Computed values

Within r2SCAN meta-GGA, ScZrP₂ (R3̄m) is found to have a crystal density of 4.43 g/cc, an energy above the convex hull of competing phases of 7 meV atom⁻¹, a crystal binding energy relative to isolated atoms of 5.75 eV atom⁻¹ and a density of states at the Fermi level of 0.38 per eV per atom.
Interstitial H in β-strontium cyanamide was studied in r2SCAN meta-GGA, where its H binding energy (one added atom) equals -1.84 eV, its volume change on inserting one H atom equals -0.5 Å³ and its net spin moment change of the simulation cell after inserting one hydrogen atom equals 1 μB.
Within r2SCAN meta-GGA, K2Na3La3O7 (P3m1) is found to have a net magnetization of 0.00 Bohr magnetons per atom.
Ga-doped Si (5×10¹⁶ cm⁻³) under a strain of +0.27% was studied in effective-mass theory with HSE06 parameters and dopant level, in ionisation statistics, where its impurity freeze-out temperature equals 149 K.
Within VASP (mBJ), a 0.6 µm Al₃InP₄ film with a doping density of 1 × 10^15 cm^-3 (remark: an upper limit) is found to have a log₁₀ tunnelling current density at breakdown of -20 A/cm².
Si: silicon with 1 P added and 3 Si removed, in charge state +1, structure 025eb3 was studied in our DFT code (PBEsol), where its energy relative to the initial configuration equals -1.30 eV.
ordered W₀.₅Mo₀.₅O₃ (P1̄) was studied in HSE06 hybrid DFT, where its calculated min. direct gap equals 2.91 eV.
ordered Ba₀.₅Sr₀.₅CO₃ (P2₁/m) was studied in DD-r2SCANH with spin-orbit coupling, where its lowest direct band-to-band transition energy minus band gap in DD-r2SCANH equals 0.02 eV.
WC on 1.4 nm HfO2 and 0.4 nm SiO2, oxygen plane with 3 N was studied in DFT (PBEsol), where its work of separation equals 7.09 J/m².
Ba₂Be₄Al₂O₉ (P6̄2c) was studied in G0W0 from r2SCAN, where its lowest direct QP gap from one-shot GW starting from r2SCAN equals 6.62 eV and its minimum direct gap minus fundamental gap from G0W0 on top of r2SCAN equals 0.00 eV.
Interstitial H in Zr₅Pt₃ (P6₃/mcm) was studied in r2SCAN meta-GGA, where its H binding energy (one added atom) equals 0.72 eV, its volume change on inserting one H atom equals 0.8 Å³ and its net spin moment change of the simulation cell after inserting one hydrogen atom equals 0.00 μB.
The (101) surface of CaAu2Si2 (I4/mmm) was studied in r2SCAN meta-GGA, where its surface formation energy equals 0.93 J/m².
Within r2SCAN+rVV10, CaBeSi (P4/nmm) is found to have a calculated bandgap of 0.00 eV.
Within r2SCAN meta-GGA, calcium orthovanadate (C2/c) is found to have an atomic volume of 12.9 A^3/atom.
Within HSE06 hybrid DFT, Sc₆WO₁₂ (R3̄) is found to have a net magnetization of 0.00 Bohr magnetons per atom.
Within DFT (PBE), the (011) facet of TiPS (Immm) is found to have a surface formation energy of 0.79 J/m².
YNi₄Ge₂ (P4₂/mnm) was studied in r2SCAN meta-GGA, where its calculated bandgap equals 0.00 eV.
Li2PtSn (F-43m) was studied in DFT (PBE), where its crystal density equals 8.47 g/cc, its energy above the convex hull of competing phases equals -107 meV atom⁻¹, its crystal binding energy relative to isolated atoms equals 3.63 eV atom⁻¹ and its density of states at the Fermi level equals 0.34 per eV per atom.
The (100) surface of Ra2Pt2SiP (P21) was studied in r2SCAN meta-GGA, where its work function Φ equals 2.65 eV.
Substitutional N on the O site in Rb₂Sn₂O₃ (R3̄m) was studied in the study of a defect (r2SCAN, against HSE06's band edges, with one trapped carrier's self-interaction removed), where its E_f(defect) at EF = (EV + EC)/2 for the most favorable chemical potentials equals 1.98 eV, its acceptor-related emission peak energy equals 0.76 eV and its defect capture barrier Eb (classical) equals 0.43 eV.
F–Si–Si(O)–H surface dimer (ε = −0.5%) was studied in DFT (PBE), where its E_strain + E_steric equals 1.26 eV per dimer and its ionisation energy I equals 5.61 eV.
Within r2SCAN+rVV10, ZnTeO₄ (P2₁/c) is found to have a ΔHf of -1.32 eV atom⁻¹.
Within PBE perturbation theory, Cd ZIF with F at position 2 and F at 4 and 5 is found to have an optical index n of 1.261.
Within r2SCAN+rVV10, LaPt₄B (P6/mmm) is found to have a net magnetization of 0.00 Bohr magnetons per atom.